Calculated properties

compound & symmetry & functional & D(E) averaged from about 0.2 eV below to about 0.2 eV above E_F [states/eV per atom] \\
\hline
orthorhombic Hf2VWSi4 & Pmmm & r2SCAN & 0.642 \\